Calculated properties

| compound | space group | case | method | remark | ionization potential [eV] | measured |
|---|---|---|---|---|---|---|
| orthorhombic tridymite (SiO2) | C2221 | (110) surface, 4.4 Å film | DFT-PBE | - | 8.34 | SiO2 (amorphous): ionisation energy 9.4 eV |
| In2TeS | - | isolated sheet | PBE+D3(BJ) | - | 5.24 | - |
| monoclinic Bi4SeS5 | Pm | isolated sheet, 3-layer slab | revPBE+D3 | doubtful | 5.50 | - |
| Al2PAs | R3m | (11-20) surface, 5.9 Å film | PW91 | - | 5.49 | - |
| ilmenite-type magnesium metastannate (0001) | R-3 | 14.3 Å thin film | BLYP+D3(BJ) | - | 5.77 | - |
| monoclinic cobalt diarsenide (010) | P2_1/c | 11.6 Å thin film | r2SCAN+rVV10 | - | 5.17 | - |
| trigonal Al2GaAs3 (11-20) | P3m1 | 4.0 Å thin film | DFT-PBEsol | - | 5.52 | - |
| GeSSe | P3m1 | sheet, 2 layers | TPSS | doubtful | 6.03 | - |
| trigonal Si2GeSn (11-20) | P3m1 | hydrogen-terminated film, 4.0 Å thick | DFT-PBEsol | - | 5.42 | - |
| bcc mercury (001) | - | 7.6 Å thin film | r2SCAN+D3(BJ) | - | 5.39 | - |
| monoclinic GeSi2N4 (010) | P2_1/m | 7.4 Å thin film | DFT-PBEsol | - | 5.89 | - |
| tetragonal niobium phosphide (110) | I4_1md | 8.2 Å thin film | revPBE | - | 3.80 | - |